DFT results

crystal & space group & case & theory & remark & result \\
\hline
Ho$_3$CuSiSe$_7$ & P6$_3$, No. 173 & - & DFT (r2SCAN) & - & density 6.90 g/cm³; energy above competing phases 10 meV/atom \\
Gd2Si2O7 & Pnma & - & DFT (r2SCAN) & - & lowest optical vibration at Γ 65 cm⁻¹ \\
Sr$_{23}$O$_{22}$(O$_2$)$_2$ & P4mm, No. 99 & - & DFT (r2SCAN) & - & volume 17.3 Å³ per atom \\
ScW$_3$N$_6$ & P6$_3$/mcm, No. 193 & (11$\bar{2}$4) surface plane & DFT (r2SCAN) & - & surface energy 1.31 J/m² \\
corundum-type Mg$_4$Ta$_2$O$_9$ & - & - & hybrid DFT (HSE06) & - & calculated least direct gap 6.03 eV; calculated band gap with spin-orbit coupling 5.97 eV; density 6.20 g/cm³; energy above competing phases -28 meV/atom \\
Mn3FeCo4 & R-3m & - & DFT (r2SCAN) & - & volume 11.5 Å³ per atom \\
HfZr2GeO8 & I-42m & - & DFT (r2SCAN) & - & net moment 0.00 μB per atom \\
MoCrAl$_3$Si & C2, No. 5 & - & DFT (r2SCAN) & - & net moment 0.00 μB per atom \\
Th$_2$HgTe & Fm$\bar{3}$m, No. 225 & (110) surface plane & r²SCAN+rVV10 & - & surface energy 0.94 J/m² \\
TiCr$_2$ & I4/mmm, No. 139 & (103) surface plane & DFT (r2SCAN) & - & work function 4.52 eV \\
NaAl$_7$O$_2$N$_6$ & P2/m, No. 10 & - & DFT (r2SCAN) & - & density 3.10 g/cm³; energy above competing phases 43 meV/atom; cohesive energy 5.67 eV/atom \\
K$_2$CuNbO$_3$Te & P4/nmm, No. 129 & - & DFT (r2SCAN) & - & density 4.77 g/cm³; energy above competing phases 102 meV/atom; cohesive energy 4.75 eV/atom; states at Fermi level 0.15 per eV per atom \\
V$_9$Te$_8$ & Pm, No. 6 & - & DFT (r2SCAN) & the magnetic order is undecided & net moment 0.00 μB per atom \\
CdAl$_2$B$_3$ & P$\bar{3}$m1, No. 164 & - & DFT (r2SCAN) & - & shear modulus 44 GPa; Young's modulus 114 GPa \\
Sr(VO)2(AsO4)2 & P212121 & - & r²SCAN+U & the magnetic order is undecided & net moment 0.00 μB per atom \\
Pb$_7$SnTe$_8$ & P$\bar{1}$, No. 2 & (120) surface plane & r²SCAN+rVV10 & - & ionization potential 4.61 eV \\
CoBeSi & Pnma, No. 62 & - & DFT (r2SCAN) & - & energy of formation -0.19 eV per atom \\
ordered Cd$_{0.5}$Zn$_{0.5}$Se$_{0.5}$S$_{0.5}$ & Pca2$_1$, No. 29 & - & DFT (r2SCAN) & - & density 5.00 g/cm³; energy above competing phases 36 meV/atom; cohesive energy 2.84 eV/atom \\
TbMoSi & Pmmn & (001) surface & DFT (r2SCAN) & - & surface energy 0.98 J/m² \\
Au$_6$PbSn & P4/nmm, No. 129 & - & r²SCAN+rVV10 & - & net moment 0.00 μB per atom \\
Ti$_{24}$Ge$_5$N$_{21}$ & P$\bar{3}$m1, No. 164 & - & a learned potential, on slabs that it relaxed and DFT didn't & - & mean surface energy of the equilibrium shape, from slabs that a learned potential relaxed and DFT didn't 1.35 J/m²; share of the equilibrium shape on its main form of face, from slabs that a learned potential relaxed and DFT didn't 64 %; flatness of the equilibrium shape, from slabs that a learned potential relaxed and DFT didn't 3.47; elongation of the equilibrium shape, from slabs that a learned potential relaxed and DFT didn't 1; sphericity of the equilibrium shape, from slabs that a learned potential relaxed and DFT didn't 0.71 \\
Ac3Te2Se2 & I213 & - & r²SCAN+rVV10 & - & surface energy of the lowest termination of the easiest face 0.42 J/m² \\
ZnAl2As2Te & Cc & - & DFT (r2SCAN) & - & bulk modulus 65 GPa \\
Cs3Ga13As10 & R-3 & - & DFT (r2SCAN) & - & calculated least direct gap 0.47 eV \\
RbKBa$_3$Hf$_2$O$_5$ClF$_5$ & P4/nmm, No. 129 & - & r²SCAN+rVV10 & - & density 5.82 g/cm³; cohesive energy 5.94 eV/atom \\
Ag$_2$BiCu$_4$O$_8$ & P2/c, No. 13 & - & DFT (r2SCAN) & - & energy of formation -0.63 eV per atom \\
Sr$_3$MgCdAs$_2$Se$_2$ & R3m, No. 160 & neutral vacant Se site (Va$_{Se}$) & r²SCAN+rVV10 & - & change of the net moment by a vacancy 0.00 μB \\
ordered Cs$_{1.5}$K$_{1.5}$Ba$_2$TaO$_6$ & Cm, No. 8 & - & r²SCAN+rVV10 & - & volume 18.9 Å³ per atom \\
GdBi$_{17}$Te$_{17}$Se$_{18}$S & Cm, No. 8 & (010) surface plane & r²SCAN+rVV10 & - & surface energy 0.44 J/m² \\
Mg3In2AlP3Se3 & Pmn21 & - & derived from a search for surface states (r²SCAN+rVV10) & - & share of the crystal's semilocal gap that the face keeps 98 % \\
Ir$_5$Ge$_3$ & Pbam, No. 55 & - & DFT (r2SCAN) & - & density 16.69 g/cm³; energy above competing phases 156 meV/atom; cohesive energy 6.00 eV/atom; states at Fermi level 0.40 per eV per atom \\
Y$_2$Al$_2$Si$_2$As & R$\bar{3}$m, No. 166 & (01$\bar{1}$5) surface plane & DFT (r2SCAN) & on (01−15), N next to Al, H to Al and Si & barrier to splitting gaseous NH3 in r2SCAN 0.02 eV; barrier to splitting adsorbed NH3 in r2SCAN 1.04 eV; transition-state energy for splitting NH3 in r2SCAN 0.02 eV \\